Simulation summary

4H-CSi, substitutional vanadium on the C site, 4H polytype, quasi-cubic (k) C site, charge +3, V relaxed off the site, like an interstitial beside a vacancy, no free-carrier scattering, 1e20 defects/cm³, averaged over directions by HSE06 (partly with r2SCAN force constants) + T-matrix and Boltzmann transport (remark: the same calculation in r2SCAN missed its lab check on dopants that give free carriers; the defect's scattering is probably a little low; from a small supercell, whose images affect the defect strongly) → lattice thermal conductivity at 300 K (free paths limited by boundaries to 20 nm) 20.9 W/(m K), lattice thermal conductivity at 300 K (free paths limited by boundaries to 100 nm) 38.3 W/(m K), lattice thermal conductivity at 300 K (free paths limited by boundaries to 1000 nm) 63.7 W/(m K)
GaInO₄Zn (R3m), substitutional Al on the In site (Al_{In}), ordered model, neutral, 1e20 defects/cm³, averaged over directions by r2SCAN + T-matrix and Boltzmann transport (remark: this method missed its lab check; the real, disordered material conducts heat much less well) → lattice thermal conductivity at 300 K (with only the defect's mass change) 23.1 W/(m K), lattice thermal conductivity at 300 K (with only the defect's force-constant change) 23.9 W/(m K)
alpha-Ga₂O₃ (R3̄c), Li at an interstitial site (Liᵢ), charge +1, no free-carrier scattering, averaged over directions by r2SCAN + T-matrix and Boltzmann transport (remark: this method missed its lab check on dopants that give free carriers; the defect's scattering is probably a little low) → lattice thermal conductivity at 300 K (1e17 defects/cm³) 16.3 W/(m K), lattice thermal conductivity at 300 K (1e18 defects/cm³) 16.3 W/(m K), lattice thermal conductivity at 300 K (1e19 defects/cm³) 16.2 W/(m K), lattice thermal conductivity at 300 K (1e20 defects/cm³) 15.3 W/(m K), lattice thermal conductivity at 300 K (1e21 defects/cm³) 11.3 W/(m K)
GaN, substitutional Mn on the Ga site (Mn_{Ga}), neutral, 4 unpaired electrons, 1e20 defects/cm³, averaged over directions by PBEsol (partly with r2SCAN force constants) + T-matrix and Boltzmann transport (remark: the same calculation in r2SCAN missed its lab check; leaves out scattering by the defect's spin or reorientation; from a small supercell, whose images affect the defect strongly; sensitive to a small gap between the defect's levels) → lattice thermal conductivity at 300 K (free paths limited by boundaries to 20 nm) 17.7 W/(m K), lattice thermal conductivity at 300 K (free paths limited by boundaries to 100 nm) 41.6 W/(m K), lattice thermal conductivity at 300 K (free paths limited by boundaries to 1000 nm) 80.4 W/(m K)
cubic AsB, substitutional Be on the B site (Be_{B}), charge -1, no free-carrier scattering, 1e20 defects/cm³ by HSE06 (partly with r2SCAN force constants) + T-matrix and Boltzmann transport (remark: the same calculation in r2SCAN missed its lab check on dopants that give free carriers) → lattice thermal conductivity at 300 K (free paths limited by boundaries to 20 nm) 22.2 W/(m K), lattice thermal conductivity at 300 K (free paths limited by boundaries to 100 nm) 74.4 W/(m K), lattice thermal conductivity at 300 K (free paths limited by boundaries to 1000 nm) 196 W/(m K)
Si, Ga on a lattice site (Ga_{Si}), charge -1, no free-carrier scattering, 1e20 defects/cm³ by HSE06 (partly with r2SCAN force constants) + T-matrix and Boltzmann transport (remark: the same calculation in r2SCAN missed its lab check on dopants that give free carriers) → lattice thermal conductivity at 300 K (free paths limited by boundaries to 20 nm) 14.1 W/(m K), lattice thermal conductivity at 300 K (free paths limited by boundaries to 100 nm) 28.6 W/(m K), lattice thermal conductivity at 300 K (free paths limited by boundaries to 1000 nm) 49.0 W/(m K)
C (Fd3̄m), Ni at an interstitial site (Niᵢ), neutral, 1e20 defects/cm³ by HSE06 (partly with r2SCAN force constants) + T-matrix and Boltzmann transport (remark: the same calculation in r2SCAN missed its lab check; from a small supercell, whose images affect the defect strongly; rough, as an atom is too loosely held to be harmonic) → lattice thermal conductivity at 300 K (free paths limited by boundaries to 20 nm) 59.5 W/(m K), lattice thermal conductivity at 300 K (free paths limited by boundaries to 100 nm) 146 W/(m K), lattice thermal conductivity at 300 K (free paths limited by boundaries to 1000 nm) 249 W/(m K)
MgO, substitutional Sb on the Mg site (Sb_{Mg}), charge +3, no free-carrier scattering by HSE06 (partly with r2SCAN force constants) + T-matrix and Boltzmann transport (remark: the same calculation in r2SCAN missed its lab check on dopants that give free carriers; the defect's scattering is probably a little low) → lattice thermal conductivity at 300 K (1e17 defects/cm³) 54.8 W/(m K), lattice thermal conductivity at 300 K (1e18 defects/cm³) 54.5 W/(m K), lattice thermal conductivity at 300 K (1e19 defects/cm³) 51.7 W/(m K), lattice thermal conductivity at 300 K (1e20 defects/cm³) 36.9 W/(m K), lattice thermal conductivity at 300 K (1e21 defects/cm³) 14.9 W/(m K)
wurtzite AlN (P63mc), C on Al's site, charge -1, C relaxed off the site, no free-carrier scattering, averaged over directions by r2SCAN + T-matrix and Boltzmann transport (remark: this method missed its lab check on dopants that give free carriers; the defect's scattering is probably a little low) → lattice thermal conductivity at 300 K (1e17 defects/cm³) 344 W/(m K), lattice thermal conductivity at 300 K (1e18 defects/cm³) 339 W/(m K), lattice thermal conductivity at 300 K (1e19 defects/cm³) 303 W/(m K), lattice thermal conductivity at 300 K (1e20 defects/cm³) 181 W/(m K), lattice thermal conductivity at 300 K (1e21 defects/cm³) 69.3 W/(m K)
InP, substitutional Co on the In site (Co_{In}), charge -1, 3 unpaired electrons, no free-carrier scattering, 1e20 defects/cm³ by r2SCAN + T-matrix and Boltzmann transport (remark: this method missed its lab check on dopants that give free carriers; the defect's scattering is probably a little low; leaves out scattering by the defect's spin or reorientation) → lattice thermal conductivity at 300 K (free paths limited by boundaries to 20 nm) 3.93 W/(m K), lattice thermal conductivity at 300 K (free paths limited by boundaries to 100 nm) 9.25 W/(m K), lattice thermal conductivity at 300 K (free paths limited by boundaries to 1000 nm) 20.9 W/(m K)
zinc-blende GaSb (F-43m), P on Sb's site, neutral, 1e20 defects/cm³ by r2SCAN + T-matrix and Boltzmann transport (remark: this method missed its lab check) → lattice thermal conductivity at 300 K (free paths limited by boundaries to 20 nm) 3.83 W/(m K), lattice thermal conductivity at 300 K (free paths limited by boundaries to 100 nm) 8.18 W/(m K), lattice thermal conductivity at 300 K (free paths limited by boundaries to 1000 nm) 16.7 W/(m K)
AsGa, substitutional Sb on the Ga site (Sb_{Ga}), neutral by HSE06 (partly with r2SCAN force constants) + T-matrix and Boltzmann transport (remark: the same calculation in r2SCAN missed its lab check; rough, as its electronic state depends on the k-points; the force constants are rough) → lattice thermal conductivity at 300 K (1e17 defects/cm³) 45.7 W/(m K), lattice thermal conductivity at 300 K (1e18 defects/cm³) 42.5 W/(m K), lattice thermal conductivity at 300 K (1e19 defects/cm³) 31.8 W/(m K), lattice thermal conductivity at 300 K (1e20 defects/cm³) 16.4 W/(m K), lattice thermal conductivity at 300 K (1e21 defects/cm³) 5.08 W/(m K)
zinc-blende BP (F-43m), Mo on B's site, charge +1, 2 unpaired electrons, no free-carrier scattering by HSE06 (partly with r2SCAN force constants) + T-matrix and Boltzmann transport (remark: the same calculation in r2SCAN missed its lab check on dopants that give free carriers; leaves out scattering by the defect's spin or reorientation; rough, as it's largely extrapolated to long waves; from a small supercell, whose images affect the defect strongly) → lattice thermal conductivity at 300 K (1e21 defects/cm³) 38.9 W/(m K)
α-Al2O3 (R-3c), Si on Al's site, charge -1, no free-carrier scattering, 1e20 defects/cm³ by HSE06 (partly with r2SCAN force constants) + T-matrix and Boltzmann transport (remark: the same calculation in r2SCAN missed its lab check on dopants that give free carriers; the defect's scattering is probably a little low) → lattice thermal conductivity at 300 K (perpendicular to c) 27.0 W/(m K), lattice thermal conductivity at 300 K (along c) 27.2 W/(m K)